Computed values

Task: estimate the DFT-PBE result for trigonal Pb6S5Se (space group P-3m1) ((0001) plane strained biaxially by +2.4%, remaining dimensions unchanged).
Answer: average nearest-neighbor distance 3.061 Å, shortest S–X distance (X in the first shell) 3.053 Å and longest S–neighbour distance in the first coordination sphere 3.057 Å

Task: estimate the HSE06@PBE result for orthorhombic Al2InN3 (aluminum indium nitride) (space group Cmc21) ((001) in-plane biaxial strain of +1.5%).
Answer: calculated Eg 3.10 eV

Task: estimate the MACE-MPA-0 (machine-learned potential) result for cubic Ca3ZnO4 (calcium zinc oxide) (space group Pm-3m).
Answer: wavenumber of the lowest-lying optical phonon at the Brillouin zone centre (negative if imaginary) -136.0 1/cm

Task: estimate the revPBE result for hexagonal gallium(III) phosphide (space group P63/mmc) (remark: doubtful: it includes the strain energy of another functional's geometry).
Answer: energy relative to zinc blende 468.1 meV/atom

Q: What does PET-MAD-S 1.6 (machine-learned potential) give for tetragonal Sb2TiScO6 (space group I4/m) (under 12 GPa)?
A: The volume per atom is 11.5 A^3/atom.

Q: What does DFT (LDA) give for tetragonal SrCaTa2O6 (strontium calcium tantalum oxide) (space group I-42m) ((110) plane strained biaxially by +3%, remaining dimensions unchanged)?
A: The near-Fermi-level density of states (DOS, window half-width ≈ 0.2 eV) is 0.262 states/eV per atom.

Task: estimate the PBE0@PBE result for monoclinic InAl5Sb4As2 (space group Cm).
Answer: calculated Eg 1.76 eV

Q: What does SevenNet-l3i5 (machine-learned potential) give for rhombohedral SrSc2TiO6 (strontium scandium titanium oxide) (space group R32) (remark: without LO-TO splitting)?
A: The highest optical phonon frequency at Γ is 726 1/cm.

Task: estimate the GFN1-xTB (tight binding) result for trigonal MoWS3Se (space group P3m1) ((0001) in-plane biaxial strain of +1.6%) (remark: doubtful: it relaxed to a cell whose proportions differ from the given one's by over 8%).
Answer: calculated min. direct gap 0.646 eV

Q: What does PBE+D3(BJ) give for hexagonal B4N3P (space group P-6m2)?
A: The formation energy per atom is -0.26 eV atom⁻¹.

Q: What does PET-OMAD-S (machine-learned potential) give for TlGaTe2 (space group R-3m)?
A: The formation energy per atom is -0.22 eV atom⁻¹.

Task: estimate the DFT-PBE result for hexagonal K3Cl2I (space group P-6m2) (under 8 GPa).
Answer: hole effective mass mh* harmonically averaged over directions 0.709 m0

Q: What does PBE+D3(BJ) give for trigonal ordered In0.75Ga0.25Se (space group P3m1) (+2% strain along [11-20], no Poisson relaxation)?
A: The average nearest-neighbor distance is 2.621 Å, the shortest In–X distance (X in the first shell) is 2.632 Å and the longest In–neighbour distance in the first coordination sphere is 2.795 Å.

Task: estimate the r2SCAN+D3(BJ) result for trigonal PtSeS (space group P3m1) ((0001) plane strained biaxially by +3%, remaining dimensions unchanged).
Answer: calculated Eg 0.28 eV

Q: What does DFT-PBEsol give for a sheet of WTe2 (+1.6% uniaxial strain in its plane, at right angles to a shortest lattice vector)?
A: The valence band maximum below the vacuum level is 4.79 eV.

Task: estimate the DFT (LDA) result for trigonal Cd6S2Se3Te (space group P3m1).
Answer: wavenumber of the lowest-lying optical phonon at the Brillouin zone centre (negative if imaginary) 20.28 1/cm

Task: estimate the DFT-PBEsol result for trigonal CsSbP2O8 (space group P-3) (under uniaxial strain of +0.8% in the [0001] direction).
Answer: average transverse strain -0.145 %

Q: What does DFT (r2SCAN) give for trigonal ScInGa2O6 (scandium indium gallium oxide) (space group P3m1)?
A: The average electron effective mass is 0.27 m0.

Q: What does PET-OMat-S (machine-learned potential) give for tetragonal Ge5HfN8 (space group I-4) (remark: without LO-TO splitting)?
A: The highest optical phonon frequency at Γ is 839 1/cm.

Task: estimate the DFT-PBEsol result for trigonal PbSi2C3 (space group P3m1).
Answer: wavenumber of the lowest-lying optical phonon at the Brillouin zone centre (negative if imaginary) 103.8 1/cm

Q: What does DFT (r2SCAN) give for monoclinic Sn4Pb2SSe5 (space group Cm)?
A: The volume per atom is 28.1 A^3/atom.

Q: What does GLLB-SC give for monoclinic ordered Ge0.25Si0.75O2 (space group C2) ((001) in-plane biaxial strain of -0.5%)?
A: The hole effective mass mh* harmonically averaged over directions is 2.808 m0.

Task: estimate the PW91 result for orthorhombic Cd2Ca2SbAsI2 (space group Fmm2) (shear strain of +1.2% between the [001] and [100] directions).
Answer: calculated Eg 1.12 eV

Task: estimate the DFT-PBEsol result for tetragonal AgInI2 (silver indium iodide) (space group I4/mcm) ((110) plane strained biaxially by +2%, remaining dimensions unchanged) (remark: doubtful).
Answer: ⟨ε∞⟩ 7.874 and long-wavelength index of refraction (isotropic average) 2.806

Q: What does r2SCAN+SOC give for TaWMoAs3 (space group P-6m2)?
A: The near-Fermi-level density of states (DOS, window half-width ≈ 0.4 eV) is 0.448 states/eV per atom.

Task: estimate the MACE-MPA-0+D3(BJ) (machine-learned potential) result for tetragonal LaAgTi2O6 (lanthanum silver titanium oxide) (space group P4/mmm).
Answer: polycrystalline shear modulus in the Voigt-Reuss-Hill approximation 85.04 GPa, Hill-averaged Young's modulus 223.6 GPa, elastic stiffness coefficient c11 339.1 GPa, elastic stiffness coefficient c12 112.0 GPa, elastic stiffness coefficient c13 145.4 GPa and elastic stiffness coefficient c33 327.6 GPa

Q: What does DFT-PBEsol give for wurtzite-derived WZn3N4 ((100) in-plane biaxial strain of -2.4%)?
A: The hole effective mass mh* harmonically averaged over directions is 1.326 m0, the E(ε) − E(0) is 11.29 meV/atom and the average of the two in-plane principal stresses (tension taken as positive) is -6.050 GPa.

Task: estimate the DFT-PBE result for tetragonal GaInSeTe (space group P42/mcm).
Answer: ρ 5.627 g/cc, average nearest-neighbor distance 2.756 Å, a 8.373 Å and c 6.586 Å

Q: What does SevenNet-l3i5 (machine-learned potential) give for rhombohedral CoAgCu2 intermetallic (space group R3m)?
A: The K0 is 138 GPa.

Q: What does DFT-PBEsol give for monoclinic iron(III) tantalate (space group P21/c) (remark: not the ground state)?
A: The formation energy per atom is -2.11 eV atom⁻¹.

Q: What does DFT-PBE give for trigonal AlYO3 (aluminum yttrium oxide) (space group P3m1)?
A: The wavenumber of the lowest-lying optical phonon at the Brillouin zone centre (negative if imaginary) is 129.5 1/cm.

Q: What does PET-MAD-S 1.6+D3(BJ) (machine-learned potential) give for GaAlAsSb (space group R3m)?
A: The formation energy per atom is -0.36 eV atom⁻¹.